DFT results

1. homogeneous gas-phase protolytic reaction between Nb(OH)2Cl3 and H2O producing Nb(OH)3Cl2 and HCl: ωB97X-D3(BJ) r_Nb–O (new bond in product 1) 1.87 angstrom, first-product Mayer bond order for the newly created Nb–O bond 1.10, Nb Hirshfeld charge (first product) 0.92 e, r(H–Cl) for the bond formed in the second product 1.28 angstrom, Mayer bond order of the new H-Cl bond in the second product 0.99
2. Nb(N(CH3)2)5 + HCOOH → Nb(N(CH3)2)4(HCOO) + HN(CH3)2 (gas phase): ωB97X-D3(BJ) r_Nb–O (new bond in product 1) 2.21 angstrom, first-product Mayer bond order for the newly created Nb–O bond 0.95, Nb Hirshfeld charge (first product) 0.85 e, r(H–N) for the bond formed in the second product 1.01 angstrom, Mayer bond order of the new H-N bond in the second product 0.98